Calculated properties

With optB86b-vdW on r²SCAN geometries, we obtain for vacancy-mediated chromium diffusion in HfC in Fm-3m, #225 (replacing hafnium, with a hafnium-site vacancy as its partner) (remark: not checked against measurements; a lower path may be missing; activation energies built on it missed their lab check) an activation energy for migration in three dimensions of 4.90 eV and an energy of the highest solute–vacancy exchange transition state above the lowest-energy solute–vacancy pair of 4.71 eV. Calculations on Fe migration by the interstitial mechanism in Mo2N in I41/amd with PBEsol on r²SCAN geometries (remark: not checked against measurements; the host's order may not be its lowest; the perfect host can distort, which makes this less sure) yield an activation energy for migration in three dimensions of 1.23 eV and a dissolution energy of Fe at the rate-limiting saddle point (reference: bulk iron) of 4.34 eV. Calculations on migration of the silver interstitial in TaB2 in P6/mmm, #191 with HSE06 on r²SCAN geometries (remark: not checked against measurements; a hybrid on so coarse a k-mesh is unreliable in a metal) yield an in-plane migration barrier, (001) plane of 3.61 eV. With r²SCAN, we obtain for Na migration by the interstitial mechanism in Nb4N3 in I4/mmm (remark: not checked against measurements) an in-plane migration barrier, (001) plane of 2.27 eV, an upper limit on the migration energy for diffusion in all three dimensions of 3.07 eV and a dissolution energy of Na at the rate-limiting saddle point (reference: bulk sodium) of 9.78 eV. Calculations on migration of the tin interstitial in V2AlC in P63/mmc, #194 with PBEsol on r²SCAN geometries (remark: not checked against measurements) yield an in-plane migration barrier, (001) plane of 1.35 eV, an upper limit on the migration energy for diffusion in all three dimensions of 8.00 eV and a dissolution energy of Sn at the rate-limiting saddle point (reference: bulk tin) of 5.41 eV. Calculations on migration of the nickel interstitial in zinc-blende ZnS (path: the lowest for long-range travel, charge 0) with r²SCAN (remark: not checked against measurements) yield an activation barrier for hopping of 0.70 eV, a migration volume (positive if pressure raises the barrier) of 0.4 Å³, a dE_m/dε for in-plane biaxial strain, (001) plane (ε > 0 in tension, min. over orientations) of -2 meV/%, a biaxial strain sensitivity of the activation energy for migration, (001) plane, tension positive, signed maximum over orientations of -1 meV/%, a minimum strain derivative of the migration barrier over orientations, uniaxial stress along [110] (tensile strain positive) of -21 meV/% and a largest (most positive) strain coefficient of the migration energy among orientations, under uniaxial tension along [110] of 20 meV/%. Calculations on diffusion of the pair of substitutional Mo and a vacancy on Ni sites in bulk CsCl-type NiAl with GGA-PBEsol (remark: not checked against measurements) yield a barrier to migration of 2.61 eV. Calculations on Cd migration by the vacancy mechanism in Au in Fm-3m (on Au's site, paired with a vacancy of Au) with RPBE on r²SCAN geometries (remark: not checked against measurements) yield an activation energy for migration in three dimensions of 0.44 eV, an energy of the highest solute–vacancy exchange transition state above the lowest-energy solute–vacancy pair of 0.35 eV and a solute–vacancy binding enthalpy at 0 K (positive when the pair is bound) of 0.03 eV.